DFT results

Formula; System; Method; Remark; Result
NH₂N(ads) → NHN(ads) + H(ads) on the Ru(101̄5) surface; -; RPBE//rev-vdW-DF2; -; activation energy (Ea) relative to the adsorbed reactant state 0.74 eV
isolated neutral Cr–Bi atom pair; lowest-lying electronic state obtained; scalar-relativistic r²SCAN; -; "highest occupied molecular orbital energy at a separation of 0.3 Å -2.41 eV; highest occupied molecular orbital energy at a separation of 0.35 Å -2.46 eV; highest occupied molecular orbital energy at a separation of 0.4 Å -3.01 eV; highest occupied molecular orbital energy at a separation of 0.45 Å -3.79 eV; highest occupied molecular orbital energy at a separation of 0.5 Å -4.93 eV; highest occupied molecular orbital energy at a separation of 0.6 Å -4.33 eV"
the gas-phase dissociative electron attachment e⁻ + RhCp(CNMe) → Rh(CNMe) + Cp⁻; CNMe: methyl isocyanide; r²SCAN-D4//ωB97X-D3(BJ); "not checked against measurements; a ground state's spin is unsure"; thermodynamic energy threshold E_thr at 0 K 1.37 eV
amorphous AlF₃ model; reaction Al* + 3 F* + 3 SiCl4(g) → Al vacancy + AlCl3(g) + 3 SiFCl3(g) at a top Al atom (originally bonded to 5 F), surface unit cell of 1.39 nm²; rev-vdW-DF2//r²SCAN+rVV10; "r2SCAN+rVV10 missed its lab check on which materials etch; one site of one small amorphous model"; overall ΔE per removed atom 2.97 eV
H-terminated Si(001)-(2×1) except at the reaction site; reaction BCl3(g) → BCl2* + Cl* (dissociative adsorption) at neighbouring atoms of two dimers in one row (bare Si and bare Si), surface cell area 2.36 nm²; r²SCAN+rVV10; -; zero-point correction to ΔE_rxn, from the separated reactants to the product 0.03 eV
wurtzite GaN with Lu on 8.33% of the cation sites; (0001) film at -3% biaxial strain, one quasi-random Ga44Lu4N48 cell, uniform polarization reversal through the layered hexagonal structure; r²SCAN+rVV10; -; "mean distance moved by the anions relative to the cations 1.383 Å; effective charge per anion over the polarisation reversal path -2.87 e"
initially bare (1̄11) surface of monoclinic ZrO₂ with sulfur replacing 1.5 oxygen atoms per square nanometer; surface unit cell of 1.33 nm²; RPBE//r²SCAN+rVV10; -; vacuum level shift relative to the unmodified surface, referenced to the electrostatic potential deep in the slab 0.50 eV
amorphous multicomponent oxide with In, Ga and Zn cations in a mole ratio of 1:3:2; "O atom (bonded to 1 In, 1 Ga and 1 Zn; to 2 In and 1 Zn without the defect; 2.68 Å from the defect) at interstitial H (charge -1; as H on metal; nearest metals Zn at 1.9 Å, In at 1.9 Å, Ga at 2.6 Å, In at 2.8 Å and Zn at 2.8 Å)"; DFT-r2SCAN; "such values missed their lab check; a learned potential made the glass; usually not the lowest form at this charge; includes a lasting rearrangement of the glass"; "¹⁷O QCC (C_Q) 5.39 MHz; asymmetry ηQ of the quadrupole coupling tensor 0.28"
gas-phase dissociation Li(MeCp) → Li + MeCp; -; r²SCAN-D4//ωB97X-D3(BJ); not checked against measurements; bond cleavage energy at 0 K 3.29 eV
the gas-phase dissociative ionization e⁻ + GeMeBr3 → GeMeBr2⁺ + Br + 2 e⁻; -; PBE0-D3(BJ)//ωB97X-D3(BJ); not checked against measurements; thermodynamic energy threshold E_thr at 0 K 10.81 eV
antipolar Pbca phase of Hf₀.₅Zr₀.₅O₂ with 6.25% Ti substitution on the cation sublattice; Hf₁₅Zr₁₅Ti₂O₆₄ SQS supercell, one configuration, matched to the polar phase's (001) plane at +2% biaxial strain, own lowest-energy orientation; HSE06 on r²SCAN+rVV10 geometries; not checked against measurements; "HOMO offset relative to the polar Pca2_1 film, with levels aligned at the anions -0.09 eV; anion-aligned conduction band edge, with the polar Pca21 film's conduction band edge as zero -0.21 eV"
bare α-quartz SiO2(0001), closed by siloxane bridges; etch step (*O)4Si + HF(g) + HF(g) → (*O)3SiF + *OH + HF(g) (HF breaking the Si-O back bond, with a second HF as the proton's relay), 1.44 nm² supercell; HSE06-D3(BJ)//r²SCAN+rVV10; "r2SCAN+rVV10 missed its lab check on barriers; a higher saddle may lie on the way; a lower path may exist"; "Ea (from the adsorbed state) 3.15 eV; ETS (relative to separated reactants) 2.55 eV; reverse barrier from the adsorbed products 3.13 eV"
the gas-phase dissociative ionization e⁻ + FeI2(CO)2 → FeI(CO)2⁺ + I + 2 e⁻; -; r²SCAN-D4//ωB97X-D3(BJ); "not checked against measurements; a ground state's spin is unsure"; thermodynamic energy threshold E_thr at 0 K 10.03 eV
the (114)[1-10] symmetric tilt grain boundary in θ-CuAl2; -; DFT-r2SCAN; "not checked against measurements; may include another fault beside the boundary"; "grain boundary energy 0.217 J/m^2; interfacial excess volume per unit area 0.00 Å"
amorphous Si₃N₄ with surface densities of 4.3 NH₂ and 4.3 NH per nm²; "reaction [C2H3O2]* + Mo(PhEt)2 → [C2H3O2]Mo(PhEt)* + PhEt (Mo(PhEt)2 = bis(ethylbenzene)molybdenum) at a full inhibitor layer of acetic acid (bound by AcOH + NH2* → C2H3O2* + NH3; 4.3 per nm²), 10 Pa gas pressure, 1.16 nm² cell"; transition-state theory on optB88-vdW//r²SCAN+rVV10; "not checked against measurements; crowded by its periodic images; from a constrained structure, not a true saddle; its edge-sharing tetrahedra may be unusually reactive; one patch of a glass that a learned potential made; the slab has a lower form; the top may be a constrained point on the way into the layer; with estimated vibrations"; "kB T² d ln k/dT for the reaction from the adsorbed state at 250 °C 2.38 eV; log10[k(250 °C)/s⁻¹] for the adsorbed precursor state reacting -11.4"
AlN(0001) with 3/4 ML NH₂ and 1/4 ML NH₃ on the top-layer Al atoms; reaction Ru(PhEt)(Et-chd) → Ru(PhEt)* + Et-chd (Ru(PhEt)(Et-chd) = (1-ethyl-1,4-cyclohexadiene)(ethylbenzene)ruthenium), 10 Pa gas pressure, 1.00 nm² cell; transition-state theory on HSE06-D3(BJ)//r²SCAN+rVV10; "r2SCAN+rVV10 missed its lab check on sticking probabilities; a lower path may exist; an upper limit; crowded by its periodic images; from a constrained structure, not a true saddle; the polar slab has an unscreened field; the product isn't quite the equation's; with estimated vibrations"; "log10 of the site-normalised net rate (s⁻¹) at 150 °C, parallel reactions not considered -18.8; log10 of the site-normalised net rate (s⁻¹) at 250 °C, parallel reactions not considered -16.0; log10 of the site-normalised net rate (s⁻¹) at 350 °C, parallel reactions not considered -14.0; log10 of the site-normalised net rate (s⁻¹) at 450 °C, parallel reactions not considered -12.6"